Within r2SCAN, Ba3Fe2PbO9 (P-3m1) (remark: not the ground state) is found to have an enthalpy of formation of -2.09 eV/atom.
Within r2SCAN, BaMgSe$_2$ (#160) is found to have an enthalpy of formation of -1.77 eV/atom.
PtSn$_3$S$_8$ (#166) was studied in PET-MAD-S 1.6 (machine-learned potential), where its enthalpy of formation equals -0.51 eV/atom.
BaLaPt4 (F-43m) was studied in MACE-MPA-0 (machine-learned potential), where its enthalpy of formation equals -0.89 eV/atom.